Computed values

[r²SCAN] Sr4Ti2Sb2O11 (I4/m): volume = 13.5 Å³ per atom